Compound; Space group; Case; observed; Functional; Remark; Result
Ba2 S5 Sb2; P21/c; -; -; DFT (PBEsol); -; enthalpy of formation -1.2 eV atom⁻¹
As1 Ge1 Ru2 Sr1; I4mm; +3% biaxial strain in the (001) plane, other dimensions held; -; PET-OMat-S (machine-learned potential); without LO-TO splitting; highest-frequency Γ mode without LO–TO splitting 243 cm-1
Hf2 Mg2 Pd1; I4/mmm; -; -; DFT (PBEsol); -; "D(E) averaged from about 0.2 eV below to about 0.2 eV above EF 0.917 states/eV per atom; modulus of rigidity (Hill average) 26.95 GPa; Hill Young's modulus EH 71.62 GPa; single-crystal elastic constant C11 95.38 GPa; single-crystal elastic constant C12 50.14 GPa; single-crystal elastic constant C13 61.42 GPa"
NaGaAs; C2/m; at 6 GPa; -; DFT (r2SCAN); -; volume per atom 20 Å3/atom
TaAlN; P4/nmm; -; -; HISS+SOC; -; calculated band gap 0.0 eV
Al2 Ga3 N3 O3; Pmm2; -; -; MACE-MPA-0 (machine-learned potential); -; "modulus of rigidity (Hill average) 45.95 GPa; Hill Young's modulus EH 120.4 GPa; highest Γ-point phonon frequency of the simulation cell 786.4 cm-1; formation energy referenced to the Pmm2 phases of Al5N3O3 and Ga5N3O3 16.66 meV per atom; VRH Poisson's ratio 0.310; vL (polycrystal) 6.201 km s⁻¹"
Au2 I1 K3; P4/mmm; -; -; DFT (PBEsol); -; "single-crystal elastic constant C44 7.13 GPa; VRH Poisson's ratio 0.284; vL (polycrystal) 2.253 km s⁻¹; S-wave velocity of the polycrystalline material 1.237 km s⁻¹; ΘD (elastic) 129.0 K; hole effective mass (harmonic mean over directions) 0.259 m_e"
InAlP2; P-4m2; at 0.5 GPa; Al0.5In0.5P (alloy, F-43m): smallest direct gap 2.61 eV (film, 6e+17 carriers per cm³, p-type cladding layer in laser structure, photoreflectance); DFT (r2SCAN); -; calculated band gap 1.8 eV
Hg1 Te2 Zn1; R3m; -; -; r2SCAN+D3(BJ)-ATM; -; enthalpy of formation -0.3 eV atom⁻¹
As1 Cl4 F1 Fr2 O1; I4mm; -2.4% uniaxial strain along [001]; -; PET-MAD-S 1.6 (machine-learned potential); -; volume per atom 27 Å3/atom
Al1 Ga3 P3 Sb1; Amm2; -; -; DFT (r2SCAN); -; volume per atom 22 Å3/atom
Cs2Sn2BrCl5; Cm; -; -; r2SCAN+rVV10; -; conduction-band effective mass 0.91 m_e